crystal  space group  case  method  remark  result
rhombohedral Hf2V3Rh  #166  -  GGA-PBEsol  -  electronic DOS in a window of about ±0.4 eV centered on the Fermi energy 0.905 states/eV per atom
hexagonal Ba3Mg3CuAu2  #189  -  PET-OMAD-S (machine-learned potential)  -  mean atomic volume 28 Å3/atom
Y3Rh2Au3  -  (10-10) slab, thickness ≈ 12 Å, indices referred to the ordered cell  BEEF-vdW  -  electronic DOS in a window of about ±0.2 eV centered on the Fermi energy 0.450 states/eV per atom
trigonal MoRhCo2  #156  -  LDA  -  total magnetic moment per atom 0.7 μ_B/atom
triclinic Ti5Ni4P4  #2  Ni(P)^{×}, cell size N_atoms = 26  BEEF-vdW  -  electronic DOS in a window of about ±0.4 eV centered on the Fermi energy 0.733 states/eV per atom
Sr4Ca3  I4/mmm  -  PET-MAD-S 1.6 (machine-learned potential)  doubtful: it relaxed to a cell whose proportions differ from the given one's by over 8%  C44 15.55 GPa; Poisson's ratio (Hill) 0.277
monoclinic TiMo2Al8  #8  Ta(Ti), 1/5 substitution  rev-vdW-DF2  doubtful: it includes the strain energy of another functional's geometry  substitution energy E_sub 0.3 eV
monoclinic Ba2ZnSi2O7  #15  S(O) (site 4 of 4), 1/14 substitution  r²SCAN  -  substitution energy E_sub 3.2 eV